{"compound": "clean Si(001)-2×1, with its top layer of As", "system": "neutral Te atom on Si's site, 2.36 nm² cell", "method": "HSE06-D3(BJ)//r2SCAN+rVV10", "remark": "r2SCAN+rVV10 missed its lab check; includes a rearrangement of the surface; its electronic state is in doubt", "segregation energy from layer 9 to layer 4 (between dimer rows), negative if favorable [eV]": -0.35}